Calculated properties

SevenNet-l3i5 (machine-learned potential) predicts that MnFe6Ge6 in P6/mmm (+2% uniaxial strain along [11-20]) has a strain energy of 2.503 meV/atom and a longitudinal stress in uniaxial tension (+) or compression (−) of 2.921 GPa.